Simulation summary

With the study of adsorption in HSE06 (starting from r2SCAN's structures), we obtain for a (101)-oriented tetragonal Cs2MnCl4F2 surface [I4/mmm, No. 139] an adsorption energy of CO by HSE06 of -0.08 eV.